First-principles data

At the HSE06 with spin–orbit coupling level, conduction electrons in β-Na₃AlF₆ (space group Immm) shows a Seebeck coefficient at 600 K (doping 1e+18 per cm³) of -515 μV/K, a Seebeck coefficient at 600 K (doping 1e+19 per cm³) of -319 μV/K and a Seebeck coefficient at 600 K (doping 1e+20 per cm³) of -140 μV/K.

At the r²SCAN+U and HSE06 level, MoO(SO₄) (space group P1̄) shows an electronic permittivity of 5.11, an ionic permittivity of 4.55, a refractive index of 2.26, a birefringence of 1.229, a reflectance below the gap of 0.149 and an electronic polarisability of 12.1 Å³ per formula unit.

According to r²SCAN with spin–orbit coupling, conduction electrons in YBiTeO₆ (space group P3̄1c) has a highest power factor over relaxation time (with a coefficient of at least 100 microvolt per K, 300 K) of 14 ×10¹⁰ W/(m K² s).

According to r²SCAN+rVV10, AgIn₃P₂Te₂ (space group P4̄m2) (temperature: 300 K) has a median speed (heat carriers along the worst direction) of 1.6 km/s and a median lifetime (heat carriers along the worst direction) of 20 ps.

At the r²SCAN+U and HSE06 level, CsMn(CN)₃ (space group Fm3̄m) shows a strongest infrared line of 2034 cm-1, a strongest infrared line's intensity of 3844 km/mol, a total infrared intensity of 11839 km/mol and a highest polar longitudinal frequency of 2111 cm-1.

At the r²SCAN+rVV10 and r²SCAN level, BaAsSe₂ (space group C2) shows a largest longitudinal e of 0.26 C/m², a size of hydrostatic d of 2.2 pC/N, a largest thickness coupling k2 of 1.5 %, a largest clamped film e31f of 0.46 C/m² and a largest harvesting figure of 1.6 GPa.

At the r²SCAN and HSE06 level, rambergite (MnS) shows an elastic constant (C11) of 82.4 GPa, an elastic constant (C12) of 47.6 GPa, an elastic constant (C13) of 46.0 GPa, an elastic constant (C33) of 98.6 GPa and an elastic constant (C44) of 15.3 GPa.

According to r²SCAN with spin–orbit coupling, free holes in ordered MgSe₀.₅S₀.₅ (space group I4̄2d) has a Seebeck coefficient at 900 K (doping 1e+18 per cm³) of 810 μV/K, a Seebeck coefficient at 900 K (doping 1e+19 per cm³) of 612 μV/K, a Seebeck coefficient at 900 K (doping 1e+20 per cm³) of 415 μV/K and a Seebeck coefficient at 900 K (doping 1e+21 per cm³) of 222 μV/K.

At the DFT-r2SCAN level, PdGeF₆ (space group P3̄1c) (temperature: 300 K) shows a frequency below which heat is carried (50%) of 46 cm-1 and a frequency below which heat is carried (90%) of 110 cm-1.

According to r²SCAN+U, α-VO(TeO3) (space group P21/c) has a mean on site force constant (V) of 421 N/m, a mean on site force constant (Te) of 413 N/m and a mean on site force constant (O) of 221 N/m.

At the r²SCAN+rVV10 and r²SCAN level, LiBrO₄·3H₂O (space group P6₃mc) shows a strongest Raman line of 816 cm-1, a strongest Raman line percent of area of 37, a strongest Raman line efficiency of 230 ×10⁻⁹ per cm per sr, a total Raman efficiency of 610 ×10⁻⁹ per cm per sr and a mean electronic permittivity of 2.46.

According to HSE06 with spin–orbit coupling, free holes in ZrSnS₃ (space group Pnma) has a Seebeck coefficient at 900 K (doping 1e+18 per cm³) of 641 μV/K, a Seebeck coefficient at 900 K (doping 1e+19 per cm³) of 444 μV/K, a Seebeck coefficient at 900 K (doping 1e+20 per cm³) of 250 μV/K and a Seebeck coefficient at 900 K (doping 1e+21 per cm³) of 83 μV/K.

According to r²SCAN+U+rVV10, Rb₃Mo₂Cl₉ (space group P6₃/mmc) has a rms displacement along one axis at 298 K (Rb) of 0.181 Å, a rms displacement along one axis at 298 K (Mo) of 0.129 Å and a rms displacement along one axis at 298 K (Cl) of 0.164 Å.

At the r²SCAN+rVV10 and r²SCAN level, HgZnTe2 (space group Cm) shows a largest shear thickness coupling k2 of 0.2 %, a largest clamped film e31f of 0.10 C/m² and a largest harvesting figure of 0.08 GPa.

According to r²SCAN+rVV10, ZnRh₂Te₄ (space group Fd3̄m) (remark: may be too low, without LO-TO splitting) has a highest phonon frequency of 232 cm-1.

According to r²SCAN+U and HSE06, Co₂ScSnO₆ (space group R3) has a largest longitudinal e of 1.05 C/m², a largest longitudinal d of 4.3 pC/N, a largest shear d of 4.8 pC/N, a size of hydrostatic d of 3.8 pC/N, a largest longitudinal g of 33.6 mV m/N and a largest thickness coupling k2 of 3.3 %.

At the DFT-r2SCAN level, Ag2GeS3 (space group Imm2) shows a nearest neighbours (Ge–S) of 2.17 Å and a nearest neighbours (Ag–S) of 2.53 Å.

At the DFT-r2SCAN level, Ga(SO₄)F (space group C2/c) (temperature: 300 K) shows a median free path (heat carriers) of 27 nm, a median speed (heat carriers) of 3.3 km/s and a median lifetime (heat carriers) of 6.5 ps.

At the HSE06 with spin–orbit coupling level, free holes in CaLaAl₃O₇ (space group P2₁) (remark: The holes are so heavy that they may hop rather than move in bands, which the calculation assumes) shows a Seebeck coefficient at 600 K (doping 1e+18 per cm³) of 790 μV/K, a Seebeck coefficient at 600 K (doping 1e+19 per cm³) of 592 μV/K, a Seebeck coefficient at 600 K (doping 1e+20 per cm³) of 394 μV/K and a Seebeck coefficient at 600 K (doping 1e+21 per cm³) of 200 μV/K.

At the r²SCAN+rVV10 level, CuAsTe3 (space group Cmc21) (at 300 K) shows a lattice thermal conductivity of 0.85 W/(m K), an isotopically pure lattice thermal conductivity of 0.85 W/(m K), a lattice thermal conductivity in 100 nm grains of 0.74 W/(m K), a lattice thermal diffusivity of 0.58 mm²/s, an isochoric heat capacity of 1.45 MJ/(m³ K) and a heat capacity weighted anharmonic linewidth percent of frequency of 5.1.

At the HSE06 with spin–orbit coupling level, free holes in NbOF₃ (space group Cmcm) shows a highest power factor over relaxation time (300 K) of 19 ×10¹⁰ W/(m K² s), a highest power factor over relaxation time (600 K) of 39 ×10¹⁰ W/(m K² s) and a highest power factor over relaxation time (900 K) of 54 ×10¹⁰ W/(m K² s).

At the r²SCAN+rVV10 level, CsDyCdSe3 (space group Cmcm) (at 300 K) shows a cubic forces at classical thermal displacements percent of harmonic of 21, a four phonon percent of heat carrying phonons scattering of 16 and a tunnelling percent of conductivity of 6.

At the DFT-r2SCAN level, LuBiO₄ (space group P2₁/c) shows a highest polar longitudinal frequency of 679 cm-1.

At the r²SCAN with spin–orbit coupling level, Ba₂SiP₂ (space group P2₁/c) (remark: The undoped crystal's own electrons and holes change the coefficient by 10 μV/K or more up to 10¹⁸ per cm³ at 600 K and up to 10¹⁹ at 900 K, and the second set's often at heavier doping and lower temperature too. Those values, of which some even have their sign reversed, hang on the gap, and on giving electrons and holes the same relaxation time. r2SCAN usually makes a gap too narrow. HSE06 gives these bands a gap of 0.80 eV) shows a undoped conductivity over relaxation time (third, 300 K) of 3.2e-05 ×10¹⁸ per Ω m s, a undoped conductivity over relaxation time (third, 600 K) of 0.018 ×10¹⁸ per Ω m s and a undoped conductivity over relaxation time (third, 900 K) of 0.19 ×10¹⁸ per Ω m s.